First-principles data

Zr2Si deposited on Si(001), with interfacial Y by r²SCAN with HSE06 band edges (remark: this method failed its lab check) -> electron barrier 0.36 eV, hole barrier 0.76 eV
Ti2Ga3 deposited on InGaAs2(001) by r²SCAN with HSE06 band edges (remark: this method failed its lab check) -> electron barrier -0.09 eV, hole barrier 0.61 eV
NiSi2(110)/Si(110) interface with interstitial O, 1.59 × 10¹⁴ atoms per square centimeter by HSE (remark: an idealized interface; the same calculation in r2SCAN failed its lab check) -> electron barrier 0.40 eV, hole barrier 0.75 eV
film of TaC(100) on WSe2(0001) by r²SCAN+rVV10 with HSE06 band edges (remark: this method failed a lab check: a barrier's change between two metals on one substrate) -> electron barrier 0.28 eV, hole barrier 1.13 eV